{"formula": "Fr2Sr2BiSb", "sg": "P4mm", "xc": "r2SCAN + spin-orbit coupling", "spin splitting ΔE_VB [meV]": 63, "valence-band spin-splitting strength α_v [eV Å]": 0.40, "spin-splitting energy ΔE (CB) [meV]": 0.00}